Simulation summary

optB88-vdW gives K2PdS2(100) surface (Immm) (film thickness 10.8 Å) an electron affinity χ of 2.8 eV. HSE03 predicts that a two-dimensional crystal of ordered Sn0.5Ge0.5Se2 (P21/m) (number of layers: 2) (remark: doubtful: this k-mesh is coarse for a metal) has an electron affinity χ of 5.5 eV. r²SCAN predicts that MgPb4Se5(100) surface (C2/m) (film thickness 12.2 Å) has an electron affinity χ of 3.3 eV. MS0 predicts that a slab cut parallel to the (110) plane of Ba2AuSb (≈12-Å-thick layer with the outermost Sb substituted by P, indices in the ordered crystal's lattice basis) has an electron affinity χ of 2.2 eV. r²SCAN gives In3GaP2Sb2(11-20) surface (R3m) (film thickness 10.8 Å) an electron affinity χ of 4.0 eV. rVV10 gives a two-dimensional crystal of LiCrBr4 (P2/m) (number of layers: 2) an electron affinity χ of 5.4 eV. r²SCAN predicts that the (100) surface of Pb2FeTaO6 (I4/m) (8.4 Å film) (remark: not the ground state) has an electron affinity χ of 4.7 eV. HISS predicts that sodium iron trifluoride(100) surface (Pnma) (film thickness 5.7 Å) (remark: doubtful: this k-mesh is coarse for a metal) has an electron affinity χ of 1.8 eV. HSE12 gives Zn5S2SeTe2(010) surface (Cm) (film thickness 4.0 Å) an electron affinity χ of 2.7 eV. r²SCAN predicts that the (010) surface of YbTaO4 (P2/c) (5.3 Å film) (remark: 4f levels left out) has an electron affinity χ of 2.8 eV. HISS predicts that ordered MgSe0.5Te0.5(11-20) surface (R-3m) (film thickness 10.0 Å) has an electron affinity χ of 3.8 eV. HSE06+D3(BJ) predicts that a sheet of W3MoS8 (Pm) (1 layer) has an electron affinity χ of 3.9 eV. PBEsol gives Mg2CdZnSe4(010) surface (Cm) (film thickness 10.4 Å) an electron affinity χ of 3.9 eV. GAM predicts that a sheet of LiInI4O12 (P-1) (1 layer) has an electron affinity χ of 3.4 eV. PBEsol gives LaYCu2O4(11-20) surface (P-3m1) (film thickness 7.3 Å) an electron affinity χ of 1.7 eV. BEEF-vdW gives the (100) surface of MgZn2S2Se (Imm2) (5.8 Å film) an electron affinity χ of 3.8 eV. TASK gives a two-dimensional crystal of MoTlOI4 (C2) (number of layers: 3) (remark: not the ground state) an electron affinity χ of 5.1 eV. PBEsol predicts that YAgS2(001) surface (P-421m) (film thickness 16.3 Å) has an electron affinity χ of 3.7 eV. HISS predicts that a sheet of ZnPSeS2 has an electron affinity χ of 3.3 eV. PBEsol predicts that ZnBi2O4(010) surface (C2/m) (film thickness 6.8 Å) has an electron affinity χ of 3.3 eV. PBEsol+U gives holmium sesquioxide(0001) surface (P-3m1) (film thickness 11.5 Å) (remark: not the ground state) an electron affinity χ of 2.5 eV. HSE06 predicts that SnGe3Se3Te(010) surface (Cm) (film thickness 8.1 Å) has an electron affinity χ of 3.8 eV. HSE06 gives a slab cut parallel to the (001) plane of Ba4PbAt4 (thickness t ≈ 11 Å (ordered-cell indices)) an electron affinity χ of 2.5 eV. r²SCAN predicts that a two-dimensional crystal of AlB2N3 has an electron affinity χ of 1.3 eV. r²SCAN+rVV10 predicts that a two-dimensional crystal of SnPtSe4 (C2/m) (1L) has an electron affinity χ of 4.7 eV. LDA gives GaAl4P2As3(100) surface (I-4m2) (film thickness 7.9 Å) an electron affinity χ of 4.5 eV. HSE06 gives Ca2AgAuAs2(11-20) surface (P-6m2) (film thickness 6.6 Å) an electron affinity χ of 4.0 eV. HISS+SOC gives a sheet of PtSSe (Cm) (2 layers) (remark: doubtful: this k-mesh is coarse for a metal) an electron affinity χ of 4.2 eV. PBEsol gives a sheet of VSe2 an electron affinity χ of 5.4 eV. HSE06 predicts that the (10-11) surface of ilmenite-type MgGeO3 (R-3) (16.4 Å film) has an electron affinity χ of 2.7 eV. r²SCAN+D4 predicts that a two-dimensional crystal of CaSb2F12 (C2) (1L) has an electron affinity χ of 5.2 eV. r²SCAN+D3(BJ)-ATM predicts that a two-dimensional crystal of Sn4PtS8Se2 (Cm) (number of layers: 2) (remark: doubtful: the reference from which the result counts may be unsound) has an electron affinity χ of 4.9 eV.